amorphous InGaZnO4 capped with amorphous SiO2 (model no. 2), In atom (bonded to 6 O at 2.05 to 2.33 Å; 4.0 Å from the defect's centre; 1.7 Å into the amorphous InGaZnO4 from the interface) at N on O's site with added H (charge +5; spin moment 1 μB; 0.9 Å into the amorphous InGaZnO4 from the interface) in a stack
functional: HSE06 ΔSCF
remark: atoms' shifts narrowly missed their lab check; one small model of the interface; the mean of any spin-split line; includes a wider rearrangement of the stack; an unsure alignment; atoms move off their sites
ΔE_B(In 3d) referenced to the average line position inside the a-InGaZnO4 layer without the defect: 1.33 eV